Computed values

Ir [Fm-3m], cleavage through a sheet of Zr on Ir sites in the (111) plane, 3.91 Zr per nm² or 1 per 4 primitive cells of the plane, neutral cell, cut between atomic planes 2.22 Å apart | r2SCAN+rVV10 on r2SCAN geometries (remark: not checked against measurements) | change in the work of rigid separation from the pure host value, per zirconium atom -0.07 eV | σ_max of the rigid traction–separation curve (estimated at the r²SCAN peak position) 42.4 GPa | relative change in peak traction compared with the pure crystal, estimated at the r2SCAN peak opening -5.9 %